Rh6CuNiAl4 in I4/mmm / MACE-MPA-0 (machine-learned potential) (remark: doubtful: the cell and its end members may not have kept one structure) / formation energy referenced to the P4/mmm phases of Rh3CuAl2 and Rh3NiAl2 3.537 meV per atom